amorphous InGaZnO$_{4}$, Zn atom (bonded to 4 O; 2.61 Å from the defect) at interstitial H (charge -1; as a hydroxyl; nearest metals Zn at 2.4 Å, Zn at 2.5 Å, Zn at 2.6 Å, In at 2.6 Å and Ga at 2.8 Å)
functional: HSE06 on r²SCAN geometries
remark: such values missed their lab check; a learned potential made the glass; it may ionize in a larger cell; metals trap two of the electrons, and in HSE06 such forms are almost never as stable as charge +1
C_Q (e²qQ/h) of ⁶⁷Zn: 22.4 MHz